Calculated properties

A film with its surfaces parallel to the (100) planes of ordered Zr0.5Ti0.5Si (slab thickness of about 10 Å, indexed in the ordered cell, Zr atoms nearest the surface replaced with Ta) was studied in DFT (PBE), where its work function equals 4.1 eV.